{"compound": "β-Si₃N₄(0001) surface with 6.0 NH₂ and 6.0 NH groups per nm²", "system": "etch step (*N)2(*NH)Si(NH2) + HF(g) + HF(g) → (*N)2(*NH)SiF + HF(g) + NH3(g) (HF replacing NH2, with a second HF as the proton's relay), 1.50 nm² cell", "method": "HSE06-D3(BJ)//r2SCAN+rVV10", "remark": "r2SCAN+rVV10 missed its lab check on barriers; a higher saddle may lie on the way; the saddle covers only a later part of the step", "intrinsic activation energy (relative to the adsorbed reactant) [eV]": 1.21}